Simulation summary

r²SCAN shifted to the HSE06 gap predicts that YMgNpO6 in No. 163 has a n(E ⊥ c) at 589 nm of 2.21 and a refractive index for 589 nm light polarised parallel to the c-axis of 2.13.

r²SCAN+rVV10 gives C5H5AgClN5O4 in No. 2 a hull distance of 570 meV/atom, a cohesive energy of 4.36 eV atom⁻¹ and a ρ_calc of 2.59 g/cm³.

r2SCAN predicts that Co3RhS6 in R-3 has a per-atom electron population of the occupied Co(3d) states of 7.7, a Co 3d-band center vs. VBM (occupied states) of -1.84 eV, a per-atom electron population of the occupied Rh(4d) states of 7.9, a Rh 4d-band center vs. VBM (occupied states) of -2.91 eV, a per-atom electron population of the occupied S(3p) states of 4.5 and a S 3p-band center vs. VBM (occupied states) of -3.96 eV.

r2SCAN gives Ag3Te in No. 139 a DOS at EF with SOC of 0.16 per eV per atom.